Computed values

According to LDA, Pt₁₀CuNi in Imm2 (remark: doubtful: it includes the strain energy of another functional's geometry) has a mixing energy relative to Pt₅Ni and Pt₅Cu in the P-62m structure of 0.514 meV per atom.